Q: What does r2SCAN, Reuss's bound at 300 K give for BaCu2Se2 [No. 139]?
A: The bulk modulus (Reuss bound) at room temperature calculated with r²SCAN is 55.6 GPa.